Calculated properties

transition-state theory on rev-vdW-DF2//r2SCAN+rVV10 predicts that the reaction MoCl5 → MoCl4* + Cl* at a full inhibitor layer of CF3C2H4SH (bound by CF3C2H4SH → C3H4SF3* + ½ H2; 6.1 per nm²) on clean (110) surface of tungsten (1.48 nm² cell, gas at 10 Pa) (remark: not checked against measurements; an inhibitor lifts off the surface, over an unknown barrier; from a constrained structure, not a true saddle; includes a rearrangement of the surface; the final products' energy is unknown; the inhibitors move aside, over an unknown barrier; the top may be a constrained point on the way into the layer; with estimated vibrations) has a base-10 logarithm of the per-site net rate in s⁻¹ at 250 °C, assuming no competing reactions of -36.1, a base-10 logarithm of the per-site net rate in s⁻¹ at 400 °C, assuming no competing reactions of -28.4 and a base-10 logarithm of the per-site net rate in s⁻¹ at 550 °C, assuming no competing reactions of -23.4.

transition-state theory on r2SCAN+rVV10 gives the reaction [C2H4S2]H* + HfCl4 → [C2H4S2]HfCl3* + HCl at a full inhibitor layer of 1,2-ethanedithiol (bound by ethanedithiol + OH* → C2H5S2* + H2O; 3.3 per nm²), less one molecule per cell, on amorphous HfO₂ film surface with an areal OH density of 6.7/nm² (1.19 nm² cell, gas at 10 Pa) (remark: not checked against measurements; one patch of a glass that a learned potential made; with estimated vibrations) a log10 of the first-order pre-exponential factor for reaction of the adsorbed species in s⁻¹ at 250 °C of 13.8 and a log10 of the forward rate constant from the adsorbed state (s⁻¹) at 250 °C of 1.8.

transition-state theory on optB88-vdW//r2SCAN+rVV10 gives the reaction [C2H4S2]H* + HfCl4 → [C2H4S2]HfCl3* + HCl at a full inhibitor layer of 1,2-ethanedithiol (bound by ethanedithiol → C2H5S2* + ½ H2; 6.1 per nm²), less one molecule per cell, on clean (111) surface of copper (1.48 nm² cell, gas at 10 Pa) (remark: not checked against measurements; from a constrained structure, not a true saddle; the products lie above the transition state; the reference layer relaxed to a lower form; the separated products may be too high; with estimated vibrations) a base-10 logarithm of the per-site net rate in s⁻¹ at 150 °C, assuming no competing reactions of -1.4, a base-10 logarithm of the per-site net rate in s⁻¹ at 250 °C, assuming no competing reactions of 0.6 and a base-10 logarithm of the per-site net rate in s⁻¹ at 350 °C, assuming no competing reactions of 0.8.

transition-state theory on optB88-vdW//r2SCAN+rVV10 gives tetrakis(dimethylamido)hafnium adsorbed on Ru(0001)-(1×1)-H with H in fcc sites (1.01 nm² cell) (remark: not checked against measurements; another reaction may be faster) an Arrhenius activation energy for molecular desorption (250 °C) of 1.09 eV, a 150 °C rate constant for desorption as the intact molecule, as log10(k/s⁻¹) of 7.1, a 250 °C rate constant for desorption as the intact molecule, as log10(k/s⁻¹) of 9.7, a 350 °C rate constant for desorption as the intact molecule, as log10(k/s⁻¹) of 11.3 and a 450 °C rate constant for desorption as the intact molecule, as log10(k/s⁻¹) of 12.5.